Simulation summary

According to r2SCAN, tetragonal Hf$_{2}$TiCu in No. 123 has an elastic shear modulus of 51.1 GPa, an E-modulus of 134 GPa, a Poisson's ratio of 0.31, a crystal density of 10.7 g/cm3, a bulk modulus −V(∂P/∂V) of 121 GPa and a universal elastic anisotropy index of 0.44.

At the r2SCAN level, tetragonal Sc$_{2}$SbO$_{2}$ in No. 139 shows an elastic shear modulus of 35.4 GPa, an E-modulus of 94.2 GPa, a Poisson's ratio of 0.33, a crystal density of 4.89 g/cm3, a bulk modulus −V(∂P/∂V) of 90.0 GPa and a universal elastic anisotropy index of 2.7.